Simulation summary

[LAK on r²SCAN geometries] amorphous InGaZnO4 of low density (4.75 g/cm³), O atom (bonded to 2 In and 1 Zn; 2.52 Å from the defect) at an O vacancy holding two H (charge 0; as two H on metals; the missing O was bonded to 2 In and 1 Ga; nearest metals Ga at 1.7 Å, In at 2.0 Å, In at 2.4 Å, Ga at 3.3 Å and Zn at 3.8 Å) (remark: such values missed their lab check; a learned potential made the glass): quadrupole coupling C_Q of ¹⁷O = 4.81 MHz